DFT results

Compound; Case; Method; Remark; Optical effective mass of the electrons [m_e]; Unscreened plasma energy [eV]
GaP (space group F-43m) doped with Ge to 1.5×10²¹ cm⁻³ (6.25% substitution of Ga); periodic array of neutral dopants, at the undoped r2SCAN lattice, no spin-orbit coupling; r2SCAN; "the same calculation in HSE06 missed its lab check; the mass is rough, as the band is strongly mixed; the sampled k-points may miss some valleys"; 0.433; 2.22
Zn2SnO4 (P4122) with 12.5% Ti substitution for Zn (3.1×10²¹ cm⁻³); periodic array of neutral dopants, site beside 6 O, at the undoped r2SCAN lattice, no spin-orbit coupling; r2SCAN; "the same calculation in HSE06 missed its lab check; the mass is rough, as the band is strongly mixed"; 0.707; 2.45